Relaxed structures from a DFT study of one impact of a neutral 25 eV Ar atom on Si(100)-(2×1), with one H on each dimer atom, after adding 5.1 HF per nm²; incident along the normal, on a line that passes 1.55 Å from F 0.4 Å above the top and 1.44 Å from Si 0.5 Å below the top

They can include metastable forms, forms that only their symmetry keeps from distorting, and reference structures, such as a clean host or a free molecule. Many lattices were held, and may come from another functional. Learned potentials proposed many of the starting structures, and made any amorphous part.

A slab (12 F, 60 H and 112 Si atoms), relaxed in r2SCAN with the first 64 atoms held:
184
Lattice="10.8715 10.8715 0 -10.8715 10.8715 0 0 0 26.1" pbc="T T F"
H 0.806 0.806 2.006
H 1.912 1.912 2.006
H -1.914 3.522 2
H 3.524 3.524 2.006
H -0.804 4.632 2
H 4.63 4.63 2.006
H -4.63 6.242 2.006
H 0.804 6.239 2
H 6.242 6.242 2.006
H -3.524 7.348 2.006
H 7.348 7.348 2.006
H 1.914 7.35 2
H -7.35 8.957 2
H -1.912 8.959 2.006
H 3.521 8.957 2
H 8.959 8.959 2.006
H -6.239 10.068 2
H -0.806 10.066 2.006
H 4.632 10.068 2
H 10.066 10.066 2.006
H -4.632 11.675 2
H 0.806 11.677 2.006
H 6.239 11.675 2
H -3.522 12.786 2
H 1.912 12.784 2.006
H 7.35 12.786 2
H -1.914 14.393 2
H 3.524 14.395 2.006
H -0.804 15.504 2
H 4.63 15.502 2.006
H 0.804 17.111 2
H 1.914 18.222 2
Si 0 0 2.928
Si -2.718 2.718 2.928
Si 2.718 2.718 2.928
Si -5.436 5.436 2.928
Si 0 5.436 2.928
Si 5.436 5.436 2.928
Si -8.154 8.154 2.928
Si -2.718 8.154 2.928
Si 2.718 8.154 2.928
Si 8.154 8.154 2.928
Si -5.436 10.872 2.928
Si 0 10.872 2.928
Si 5.436 10.872 2.928
Si -2.718 13.589 2.928
Si 2.718 13.589 2.928
Si 0 16.307 2.928
Si -1.359 1.359 4.287
Si -4.077 4.077 4.287
Si 1.359 4.077 4.287
Si -6.795 6.795 4.287
Si -1.359 6.795 4.287
Si 4.077 6.795 4.287
Si -9.513 9.513 4.287
Si -4.077 9.513 4.287
Si 1.359 9.513 4.287
Si 6.795 9.513 4.287
Si -6.795 12.231 4.287
Si -1.359 12.231 4.287
Si 4.077 12.231 4.287
Si -4.077 14.948 4.287
Si 1.359 14.948 4.287
Si -1.359 17.666 4.287
Si -0.003 2.716 5.641
Si -2.722 5.441 5.573
Si -5.446 8.16 5.642
Si 5.425 8.16 5.642
Si -8.156 10.873 5.581
Si -2.711 10.87 5.649
Si 2.716 10.873 5.581
Si 8.161 10.87 5.649
Si -0.003 13.587 5.641
Si -2.722 16.312 5.573
Si 2.723 5.433 5.656
Si 0 8.154 5.7
Si -5.435 13.586 5.7
Si 5.437 13.586 5.7
Si 2.723 16.304 5.656
Si 0 19.025 5.7
Si -1.395 4.111 6.932
Si -4.054 6.766 6.929
Si -9.483 12.2 6.945
Si 1.388 12.2 6.945
Si -1.395 14.982 6.932
Si -4.054 17.637 6.929
Si -6.834 9.551 6.952
Si 4.037 9.551 6.952
Si 4.054 4.093 7.067
Si 1.388 6.773 7.056
Si -1.381 9.54 7.064
Si 9.49 9.54 7.064
Si -4.047 12.197 7.052
Si 6.824 12.197 7.052
Si 4.054 14.965 7.067
Si 1.388 17.645 7.056
Si -0.036 5.394 8.345
Si -2.774 8.126 8.346
Si 8.097 8.126 8.346
Si -0.036 16.266 8.345
Si -2.7 2.771 8.354
Si -5.396 5.477 8.358
Si 5.476 5.477 8.358
Si -8.135 8.203 8.377
Si 2.737 8.203 8.377
Si -5.462 10.834 8.365
Si 5.409 10.834 8.365
Si -10.828 10.91 8.38
Si 0.044 10.91 8.38
Si -8.19 13.536 8.373
Si 2.682 13.536 8.373
Si -2.7 13.642 8.354
Si -0.85 1.899 9.54
Si -0.85 12.77 9.54
Si 0.866 3.586 9.568
Si -6.302 7.294 9.551
Si 4.569 7.294 9.551
Si -4.598 8.993 9.564
Si 6.274 8.993 9.564
Si 0.866 14.457 9.568
Si -4.067 4.103 9.738
Si -1.399 6.768 9.672
Si -6.798 12.204 9.728
Si 4.073 12.204 9.728
Si -4.067 14.974 9.738
Si -1.399 17.64 9.672
Si -9.497 9.547 9.78
Si 1.374 9.547 9.78
H 1.188 3.913 10.983
H -6.633 6.939 10.957
H 4.238 6.939 10.957
Si -0.09 8.167 11.003
H -4.272 9.289 10.983
H 6.599 9.289 10.983
Si -5.53 13.681 11.036
Si 5.342 13.681 11.036
H 1.188 14.784 10.983
Si -0.09 19.039 11.003
Si -2.625 5.376 11.087
Si -7.98 10.739 11.135
Si 2.892 10.739 11.135
Si -2.625 16.247 11.087
F -2.755 11.098 11.43
F 8.117 11.098 11.43
H -6.971 9.706 11.532
H 3.901 9.706 11.532
H -1.575 4.463 11.624
Si -1.532 12.092 11.643
Si 9.339 12.092 11.643
H -1.575 15.334 11.624
H -6.471 14.621 11.713
H 4.401 14.621 11.713
H -1.041 8.993 11.795
H -1.041 19.864 11.795
F 2.149 5.997 12.03
F 2.149 16.869 12.03
H -4.787 12.938 12.088
H 6.085 12.938 12.088
F -0.424 11.285 12.451
F 10.447 11.285 12.451
Si 1.103 7.029 12.637
H -4.775 7.234 12.556
H 6.096 7.234 12.557
Si 1.103 17.901 12.637
F -2.042 2.32 12.664
F -2.042 13.192 12.664
H 1.592 2.226 12.874
H 1.592 13.098 12.874
Si -3.628 6.383 12.952
Si -3.628 17.254 12.952
Si -8.489 11.869 13.127
Si 2.383 11.869 13.127
F 1.953 8.067 13.487
F 1.953 18.939 13.487
H -7.158 12.281 13.65
H 3.714 12.281 13.65
F 0.209 6.2 13.658
H -2.63 7.215 13.67
F 0.209 17.072 13.658
H -2.63 18.087 13.67
H -4.112 5.306 13.854
H -4.112 16.178 13.854
H -9.158 11.013 14.132
H 1.713 11.013 14.132

A slab after an impact (12 F, 60 H and 112 Si atoms), relaxed in r2SCAN with the first 64 atoms held:
184
Lattice="10.8715 10.8715 0 -10.8715 10.8715 0 0 0 26.1" pbc="T T F"
H 0.806 0.806 2.006
H 1.912 1.912 2.006
H -1.914 3.522 2
H 3.524 3.524 2.006
H -0.804 4.632 2
H 4.63 4.63 2.006
H -4.63 6.242 2.006
H 0.804 6.239 2
H 6.242 6.242 2.006
H -3.524 7.348 2.006
H 7.348 7.348 2.006
H 1.914 7.35 2
H -7.35 8.957 2
H -1.912 8.959 2.006
H 3.521 8.957 2
H 8.959 8.959 2.006
H -6.239 10.068 2
H -0.806 10.066 2.006
H 4.632 10.068 2
H 10.066 10.066 2.006
H -4.632 11.675 2
H 0.806 11.677 2.006
H 6.239 11.675 2
H -3.522 12.786 2
H 1.912 12.784 2.006
H 7.35 12.786 2
H -1.914 14.393 2
H 3.524 14.395 2.006
H -0.804 15.504 2
H 4.63 15.502 2.006
H 0.804 17.111 2
H 1.914 18.222 2
Si 0 0 2.928
Si -2.718 2.718 2.928
Si 2.718 2.718 2.928
Si -5.436 5.436 2.928
Si 0 5.436 2.928
Si 5.436 5.436 2.928
Si -8.154 8.154 2.928
Si -2.718 8.154 2.928
Si 2.718 8.154 2.928
Si 8.154 8.154 2.928
Si -5.436 10.872 2.928
Si 0 10.872 2.928
Si 5.436 10.872 2.928
Si -2.718 13.589 2.928
Si 2.718 13.589 2.928
Si 0 16.307 2.928
Si -1.359 1.359 4.287
Si -4.077 4.077 4.287
Si 1.359 4.077 4.287
Si -6.795 6.795 4.287
Si -1.359 6.795 4.287
Si 4.077 6.795 4.287
Si -9.513 9.513 4.287
Si -4.077 9.513 4.287
Si 1.359 9.513 4.287
Si 6.795 9.513 4.287
Si -6.795 12.231 4.287
Si -1.359 12.231 4.287
Si 4.077 12.231 4.287
Si -4.077 14.948 4.287
Si 1.359 14.948 4.287
Si -1.359 17.666 4.287
Si -0.002 2.712 5.631
Si -2.727 5.444 5.572
Si 5.449 8.147 5.63
Si -5.441 8.158 5.64
Si -8.16 10.877 5.578
Si 2.726 10.868 5.573
Si 0.004 13.578 5.64
Si -2.715 16.302 5.574
Si 2.715 5.44 5.657
Si -0.002 8.156 5.695
Si -2.71 10.872 5.652
Si 8.166 10.865 5.651
Si -5.439 13.59 5.696
Si 5.441 13.585 5.704
Si 2.727 16.3 5.656
Si 0.002 19.026 5.701
Si -1.399 4.1 6.909
Si -4.046 6.775 6.941
Si -6.836 9.549 6.937
Si 4.085 9.562 6.916
Si -9.487 12.204 6.944
Si 1.399 12.189 6.941
Si -1.395 14.963 6.931
Si -4.042 17.626 6.935
Si -4.058 12.197 7.045
Si 1.389 17.64 7.049
Si 4.049 4.099 7.058
Si 1.381 6.789 7.056
Si -1.374 9.544 7.066
Si 9.491 9.532 7.074
Si 6.838 12.197 7.053
Si 4.06 14.965 7.074
Si -2.688 2.774 8.349
Si -0.077 5.404 8.318
Si 2.774 8.243 8.319
Si -5.482 10.842 8.35
Si -0.03 16.251 8.329
Si 0.044 0.044 8.382
Si 2.666 2.687 8.365
Si -5.389 5.486 8.367
Si 5.465 5.477 8.355
Si -8.13 8.204 8.361
Si -2.772 8.152 8.362
Si 5.435 10.831 8.363
Si 0.05 10.913 8.387
Si 2.687 13.524 8.371
Si -2.721 13.638 8.358
Si -2.76 18.974 8.365
Si -0.839 1.912 9.544
Si 4.553 7.296 9.536
Si -0.887 12.754 9.541
Si 0.859 14.443 9.547
Si 0.857 3.625 9.559
Si -6.308 7.305 9.56
Si -4.6 9.025 9.572
Si 6.28 8.974 9.57
Si -4.041 4.117 9.735
Si -1.411 6.784 9.686
Si -6.822 12.214 9.708
Si 4.102 12.208 9.722
Si -4.082 14.974 9.734
Si -1.379 17.601 9.688
Si -9.49 9.542 9.764
Si 1.45 9.585 9.753
H 1.468 6.664 10.35
Si 0.464 7.714 10.737
H 4.167 6.933 10.929
H 1.2 3.992 10.964
H -6.7 6.946 10.951
H 6.602 9.255 10.993
H -4.227 9.385 10.973
Si -5.474 13.603 11.023
Si 5.318 13.739 11.013
H 1.184 14.801 10.953
Si -0.044 19.005 10.991
Si -2.629 5.399 11.112
Si -7.972 10.731 11.117
Si 3.034 10.665 11.133
Si -2.617 16.2 11.097
H 4.044 9.563 11.245
F 8.111 11.106 11.428
H -6.934 9.712 11.474
Si 9.337 12.098 11.642
H 4.343 14.724 11.565
H -1.606 15.225 11.615
H -1.586 4.493 11.672
Si -0.951 12.123 11.777
H -0.988 19.837 11.788
H -4.642 12.762 11.929
H -6.346 14.472 11.866
F -1.115 10.555 12.021
H 5.985 13.059 12.156
F 0.523 12.478 12.267
F 2.014 16.699 12.413
H -4.998 7.032 12.495
F 10.445 11.289 12.451
F -2.043 2.326 12.663
Si 1.136 17.983 12.718
H 5.816 6.515 12.785
F -1.933 12.798 12.821
H 1.662 2.205 12.911
Si -3.729 6.4 12.928
Si 0.835 7.374 12.992
Si -3.592 17.226 12.976
F 2.18 6.533 13.078
Si -8.455 11.819 13.138
H -2.985 18.561 13.209
Si 2.958 11.529 13.325
H 2.977 13.008 13.256
F 2.175 19.038 13.29
H -2.874 7.433 13.561
F -0.286 6.499 13.691
H -7.112 12.178 13.669
H -4.036 5.331 13.913
F 1.052 8.665 13.887
H 4.248 11.073 13.909
F 0.144 17.553 13.883
H -9.152 10.963 14.123
H 1.843 11.07 14.176
H -3.344 16.358 14.155
